Simulation summary

When a sheet of ZrSnSe4 is calculated with RPBE, the electron work function is 5.9 eV.

When a sheet of CrNbTe4 is calculated with DFT (LDA), the electron work function is 4.8 eV.

When an atomically thin sheet of Hf1 S2 Se2 V1 is calculated with WC, the electron work function is 5.6 eV.

When an atomically thin sheet of Co1 Cu1 Se1 Te1 (using the FeCoSeTe cell parameters) is calculated with revPBE (remark: doubtful), the electron work function is 4.5 eV.

When an atomically thin sheet of Hf1 Mo1 Se4 (using the VMoSe₄ cell parameters) is calculated with hybrid DFT (HSE06) (remark: doubtful: this k-mesh is coarse for a metal), the electron work function is 5.8 eV.

When an atomically thin sheet of Re1 S1 Se1 is calculated with DFT (r2SCAN) (remark: doubtful), the electron work function is 4.3 eV.

When an atomically thin sheet of germanium ditelluride is calculated with PBE+SOC (remark: doubtful), the electron work function is 4.3 eV.

We ran DFT (LDA) on an atomically thin sheet of Nb1 S1 Se1 (remark: doubtful) and found that its electron work function is 5.9 eV.

We ran DFT (PBEsol) on an atomically thin sheet of As1 Ge2 V1 (remark: doubtful) and found that its electron work function is 4.4 eV.

We ran DFT (PBEsol) on an atomically thin sheet of tantalum disulfide (using the TaSe₂ cell parameters) and found that its electron work function is 5.1 eV.

We ran DFT (PBE) on a sheet of TaNb2S6 (on the lattice of TaNb2Se6) and found that its electron work function is 5.5 eV.

We ran rSCAN on a sheet of RuNbS4 and found that its electron work function is 5.3 eV.

When an atomically thin sheet of Ge2 S1 Se3 is calculated with DFT (LDA) (remark: doubtful), the electron work function is 5.7 eV.

We ran PW91 on a sheet of TaWS4 (+3% uniaxial strain along a shortest lattice vector) and found that its electron work function is 5.9 eV.

When an atomically thin sheet of Cl1 Ni1 O1 is calculated with DFT (PBE), the electron work function is 5.9 eV.

When a sheet of WMoTe4 is calculated with DFT (r2SCAN), the electron work function is 4.5 eV.